{"compound": "tetragonal AlGaSb₂", "space_group": "P4̄m2", "system": "interstitial N, alloy with an ordered atomic arrangement", "method": "HSE06", "remark": "a lower state may be missing; spin-orbit coupling matters here, and is left out; this method missed its lab check", "(0/−) charge transition level above the VBM [eV]": 0.57, "(0/−) charge transition level below the CBM [eV]": 0.52}
{"compound": "MgZn3Se4", "space_group": "P-43m", "system": "interstitial C, an ordered alloy", "method": "DD-RSH-CAM", "remark": "a lower state may be missing; a charge may not be stable; this method missed its lab check", "(−/2−) charge transition level above the VBM [eV]": 3.18, "(−/2−) charge transition level below the CBM [eV]": 0.19}
{"compound": "galena (PbS)", "system": "W incorporated on the Pb sublattice", "method": "DD-RSH-CAM", "remark": "spin-orbit coupling matters here, and is left out; a less sure level; less sure for a partly filled d or f shell; a charge may not be stable; this method missed its lab check", "(4+/3+) charge transition level above the VBM [eV]": 0.13, "(4+/3+) charge transition level below the CBM [eV]": 0.45, "(3+/2+) charge transition level above the VBM [eV]": 0.21, "(3+/2+) charge transition level below the CBM [eV]": 0.38, "(2+/+) charge transition level above the VBM [eV]": 0.36, "(2+/+) charge transition level below the CBM [eV]": 0.23}
{"compound": "alpha-Al₂O₃", "space_group": "R3̄c", "system": "Hg incorporated on the Al sublattice, overall spin moment 1 μB when the defect charge is 0, 0 μB when it is -1", "method": "r2SCAN", "remark": "this method missed its lab check", "(0/−) charge transition level above the VBM [eV]": 1.36, "(0/−) charge transition level below the CBM [eV]": 5.79}
{"compound": "bixbyite In₂O₃", "space_group": "Ia3̄", "system": "N incorporated on the O sublattice, overall spin moment 1 μB when the defect charge is 0, 0 μB when it is -1", "method": "HISS", "remark": "this method missed its lab check", "(0/−) charge transition level above the VBM [eV]": 2.54, "(0/−) charge transition level below the CBM [eV]": 1.01}
{"compound": "cubic Sc₂O₃", "system": "Be incorporated on the Sc sublattice, Wyckoff position 24d, coordinated by 6 O at an average distance of 2.12 Å", "method": "HSE06", "remark": "the host's gap may be too narrow; not checked against measurements", "(3+/+) charge transition level above the VBM [eV]": 0.91, "(3+/+) charge transition level below the CBM [eV]": 4.80, "(+/−) charge transition level above the VBM [eV]": 1.45, "(+/−) charge transition level below the CBM [eV]": 4.27}
{"compound": "interstitial Ir in amorphous Si₂N₂O", "system": "averaged over cells with only the lowest-energy site of each counted", "method": "r2SCAN+rVV10 on r2SCAN geometries", "remark": "not checked against measurements; a learned potential made the glass; the guest binds to a flaw of the glass in some cells", "(+/0) charge transition level above the VBM [eV]": 0.35, "(0/−) charge transition level above the VBM [eV]": 1.54}
{"compound": "luzonite Ga3AlAs4", "space_group": "P-43m", "system": "F on As's site, an ordered alloy", "method": "G0W0@r2SCAN + r2SCAN relaxation energies", "remark": "not converged with the cell's size; not checked against measurements", "(2+/0) charge transition level above the VBM [eV]": 0.74}
{"compound": "Pt_P in single-layer phosphorene without substrate", "method": "HSE06", "remark": "the same atoms are lower as another defect; such values missed their lab check", "(+/0) charge transition level above the VBM [eV]": -0.04, "(+/0) charge transition level below the CBM [eV]": 1.64, "ε(+1/0) − E_vac [eV]": -5.50, "(0/−) charge transition level above the VBM [eV]": 0.87, "(0/−) charge transition level below the CBM [eV]": 0.72, "ε(0/-1) − E_vac [eV]": -4.59}
{"compound": "an extra Ti atom in amorphous Si2N2O", "system": "mean over cells' lowest sites", "method": "r2SCAN", "remark": "not checked against measurements; a learned potential made the glass; the guest binds to a flaw of the glass in some cells; inside a band", "(3+/2+) charge transition level above the VBM [eV]": -0.58}
{"compound": "4H-SiC", "system": "complex formed by Ge incorporated on the Si sublattice and Mg incorporated on the Si sublattice, Si(h) and Si(k) sites, total magnetization 3 μ_B (q = +1) and 2 μ_B (q = 0)", "method": "r2SCAN", "remark": "the pair isn't bound at some charges; this method missed its lab check", "(+/0) charge transition level above the VBM [eV]": 0.05, "(+/0) charge transition level below the CBM [eV]": 2.56}
{"compound": "interstitial In in amorphous Zr₂Al₂O₇", "system": "averaged over cells with only the lowest-energy site of each counted", "method": "DD-PBE0 on r2SCAN geometries", "remark": "not checked against measurements; a learned potential made the glass; charge or spin leaves the guest in some cells", "(+/0) charge transition level above the VBM [eV]": 4.88}
{"compound": "hexagonal GaN", "system": "complex formed by interstitial H and the N self-interstitial, overall spin moment 0 μB when the defect charge is +2, 1 μB when it is +1", "method": "DD-r2SCAN", "remark": "the pair isn't bound at some charges", "(2+/+) charge transition level above the VBM [eV]": 0.17, "(2+/+) charge transition level below the CBM [eV]": 3.52}
{"compound": "monoclinic HfO2", "space_group": "P21/c", "system": "C on O's site next to a vacancy of O, on the O site with 4 Hf neighbours at a mean 2.20 Å and the O site with 3 Hf neighbours at a mean 2.08 Å, net spin 0 μB at charge +2 and 1 μB at charge +1, in a metastable form at charge +2", "method": "DD-r2SCAN", "remark": "one charge is never the lowest (negative U)", "(2+/+) charge transition level above the VBM [eV]": 2.16, "(2+/+) charge transition level below the CBM [eV]": 4.42}
{"compound": "rock-salt PbSe", "space_group": "Fm-3m", "system": "interstitial Cr", "method": "HSE06", "remark": "a lower state may be missing; spin-orbit coupling matters here, and is left out; less sure for a partly filled d or f shell; a charge may not be stable; this method missed its lab check", "(2+/+) charge transition level above the VBM [eV]": 0.21, "(2+/+) charge transition level below the CBM [eV]": 0.51}
{"compound": "wurtzite ZnO", "system": "complex formed by Mg incorporated on the Zn sublattice and an O vacancy defect, overall spin moment 0 μB when the defect charge is +2, 1 μB when it is +1", "method": "r2SCAN", "remark": "one charge is never the lowest (negative U); the pair isn't bound at some charges; this method missed its lab check", "(2+/+) charge transition level above the VBM [eV]": 1.11, "(2+/+) charge transition level below the CBM [eV]": 0.15}
{"compound": "Cd substituting for W in free-standing monolayer 2H-WS₂", "method": "rev-vdW-DF2", "remark": "such values missed their lab check", "(−/2−) charge transition level above the VBM [eV]": 2.08, "(−/2−) charge transition level below the CBM [eV]": -0.22, "ε(-1/-2) − E_vac [eV]": -3.85}
{"compound": "triclinic Ge₄SeS₃", "space_group": "P1̄", "system": "Bi incorporated on the S sublattice, ordered alloy, Wyckoff position 2i, coordinated by 3 Ge at an average distance of 2.43 Å", "method": "HSE06", "remark": "spin-orbit coupling matters here, and is left out; not checked against measurements", "(+/0) charge transition level above the VBM [eV]": 0.28, "(+/0) charge transition level below the CBM [eV]": 1.36, "(0/−) charge transition level above the VBM [eV]": 0.52, "(0/−) charge transition level below the CBM [eV]": 1.11}
{"compound": "interstitial Ge in amorphous AlN", "system": "averaged over cells with only the lowest-energy site of each counted", "method": "DD-PBE0 on r2SCAN geometries", "remark": "not checked against measurements; a learned potential made the glass; a charge between them is left out, as it didn't stay on the guest", "(4+/2+) charge transition level above the VBM [eV]": 0.93}
{"compound": "cubic CdMg₃Te₄", "space_group": "P4̄3m", "system": "Si incorporated on the Te sublattice, alloy with an ordered atomic arrangement", "method": "r2SCAN+rVV10 with HSE06 band edges", "remark": "spin-orbit coupling matters here, and is left out; the host's gap may be too narrow", "(2+/0) charge transition level above the VBM [eV]": 0.76, "(2+/0) charge transition level below the CBM [eV]": 1.99, "(0/−) charge transition level above the VBM [eV]": 1.40, "(0/−) charge transition level below the CBM [eV]": 1.35, "(−/2−) charge transition level above the VBM [eV]": 2.23, "(−/2−) charge transition level below the CBM [eV]": 0.52}
{"compound": "an adatom of F on free-standing monolayer SnSe (puckered)", "method": "HSE06", "remark": "such values missed their lab check", "(+/−) charge transition level above the VBM [eV]": 0.48, "(+/−) charge transition level below the CBM [eV]": 1.12, "ε(+1/-1) − E_vac [eV]": -4.29}
{"compound": "hexagonal La₂O₃", "space_group": "P3̄m1", "system": "Fe incorporated on the La sublattice", "method": "r2SCAN with HSE06 band edges", "remark": "less sure for a partly filled d or f shell; r2SCAN misplaces the host's 4f levels; the host's gap may be too narrow; this method missed its lab check", "(0/−) charge transition level above the VBM [eV]": 3.33, "(0/−) charge transition level below the CBM [eV]": 1.96, "(−/2−) charge transition level above the VBM [eV]": 4.24, "(−/2−) charge transition level below the CBM [eV]": 1.05}
{"compound": "cubic Y2O3", "space_group": "Ia-3", "system": "Zr on Y's site, on the Y site with 6 O neighbours at a mean 2.28 Å, net spin 1 μB at charge 0 and 0 μB at charge -1, in a metastable form at charge 0", "method": "HISS", "remark": "this method missed its lab check", "(0/−) charge transition level above the VBM [eV]": 5.98, "(0/−) charge transition level below the CBM [eV]": 0.44}
{"compound": "Si substituting for Se in free-standing monolayer 1T-ZrSe₂", "method": "HSE06", "remark": "depends on the cell's size; a charge is only barely stable; such values missed their lab check", "(0/2−) charge transition level above the VBM [eV]": 1.07, "(0/2−) charge transition level below the CBM [eV]": 0.13, "ε(0/-2) − E_vac [eV]": -5.11}
{"compound": "zinc-blende GaP", "system": "Cu incorporated on the Ga sublattice, overall spin moment 1 μB when the defect charge is -1, 0 μB when it is -2", "method": "HSE06", "(−/2−) charge transition level above the VBM [eV]": 0.81, "(−/2−) charge transition level below the CBM [eV]": 1.45}
{"compound": "alpha-quartz GeO2", "space_group": "P3121", "system": "Pt on Ge's site", "method": "r2SCAN with HSE06 band edges", "remark": "spin-orbit coupling matters here, and is left out; less sure for a partly filled d or f shell; the host's gap may be too narrow", "(2+/+) charge transition level above the VBM [eV]": 1.08, "(2+/+) charge transition level below the CBM [eV]": 4.40, "(+/0) charge transition level above the VBM [eV]": 2.06, "(+/0) charge transition level below the CBM [eV]": 3.43, "(0/−) charge transition level above the VBM [eV]": 3.66, "(0/−) charge transition level below the CBM [eV]": 1.83}
{"compound": "orthorhombic GeAsSe", "space_group": "Pnna", "system": "interstitial Cl", "method": "r2SCAN+rVV10 with HSE06 band edges", "remark": "a lower state may be missing; a charge may not be stable", "(+/0) charge transition level above the VBM [eV]": 1.28, "(+/0) charge transition level below the CBM [eV]": 0.99, "(0/−) charge transition level above the VBM [eV]": 1.32, "(0/−) charge transition level below the CBM [eV]": 0.94}
{"compound": "ferroelectric LiTaO3", "space_group": "R3c", "system": "interstitial Pd", "method": "G0W0@r2SCAN + r2SCAN relaxation energies", "remark": "a lower state may be missing; less sure for a partly filled d or f shell; a charge may not be stable; the host's gap is unsure; the guest may have taken a host atom's site; not converged with the cell's size; not checked against measurements", "(+/0) charge transition level above the VBM [eV]": 3.85}
{"compound": "anosovite-type Ta₃N₅", "system": "interstitial Pt", "method": "r2SCAN with HSE06 band edges", "remark": "a lower state may be missing; spin-orbit coupling matters here, and is left out; less sure for a partly filled d or f shell; a charge may not be stable", "(4+/2+) charge transition level above the VBM [eV]": 0.10, "(4+/2+) charge transition level below the CBM [eV]": 2.17}
{"compound": "Aurivillius-phase Ta₂Bi₂SrO₉", "space_group": "Cmc2₁", "system": "Cr incorporated on the Bi sublattice", "method": "HSE06", "remark": "less sure for a partly filled d or f shell; the host's gap is unsure; this method missed its lab check", "(3+/0) charge transition level above the VBM [eV]": 1.52, "(3+/0) charge transition level below the CBM [eV]": 2.23, "(0/−) charge transition level above the VBM [eV]": 2.93, "(0/−) charge transition level below the CBM [eV]": 0.83}
{"compound": "tetragonal ZnMgSe₂", "space_group": "P4̄m2", "system": "Sn incorporated on the Se sublattice, alloy with an ordered atomic arrangement", "method": "HSE06", "remark": "a charge may not be stable; the host's gap may be too narrow", "(3+/2+) charge transition level above the VBM [eV]": 0.93, "(3+/2+) charge transition level below the CBM [eV]": 2.01, "(2+/+) charge transition level above the VBM [eV]": 1.00, "(2+/+) charge transition level below the CBM [eV]": 1.95}
{"compound": "HfSiO4", "space_group": "I41/amd", "system": "Al on Si's site next to interstitial H, in its lowest form at each charge", "method": "DD-r2SCAN", "remark": "the pair may not be bound; not checked against measurements", "(0/2−) charge transition level above the VBM [eV]": 6.13, "pressure derivative of the (0/-2) level position above the valence-band maximum [meV/GPa]": 10, "linear pressure coefficient of E_CBM − ε(0/-2) [meV/GPa]": 14}